Calculated properties

r2SCAN predicts that spinel-type K₂Cd(CN)₄ has an elastic constant C33 of 21.9 GPa, an elastic constant C44 of 2.5 GPa and an elastic constant C66 of 2.5 GPa.